First-principles data

compound  symmetry  system  functional  remark  result
cubic Mo  Im-3m, No. 229  C-F pair (interstitial C and F off-centre on a vacant Mo site), 108-site cell, pair separation 2.62 Å, no common host neighbours, C with 5 and F with 4 Mo neighbours  PBEsol on rescaled r²SCAN geometries  not checked against measurements; may include binding to the vacancy beside F; the interaction reaches far, so further shells and periodic images may matter  binding energy (positive if they attract) 0.244 eV
Ta4N5  I4/m  Li on Ta's site, rich limits set by the pure elements or spontaneous vacancies, ignoring other compounds  optB86b-vdW on r²SCAN geometries  not checked against measurements  solution energy (Ta-rich, Li from bulk Li) 0.45 eV; solution energy (N-rich, Li from bulk Li) -2.10 eV